DFT results

Compound; Space group; Case; Functional; Calculated band gap [eV]; experiment
TaSnPt2Se8; Pm; -; rVV10; 0.00; -
Mg4In3; P63/m; (0001) surface, 13.2 Å film; HSE06 hybrid DFT; 0.00; -
2H delafossite YCuO2; -; (11-20) slab, 8.8 Å slab; HISS; 3.84; bulk YCuO2 (phase not stated): optical gap = 3.5 eV
NbCu2; I4/mmm, #139; (100) slab, 5.4 Å slab; vdW-DF3-opt2; 0.00; -
CsAlBiH; P3m1, #156; -; HSE06 hybrid DFT; 1.16; -
LuScGe2; Pm, #6; -; WC; 0.00; -
AuSn; Pnma, #62; (001) slab, 5.6 Å slab; HSE06 hybrid DFT; 0.00; bulk AuSn (B8_1, P63/mmc): band gap = 0 eV (a metal, no gap)
TiVIn; I4mm, #107; -; AM05; 0.00; -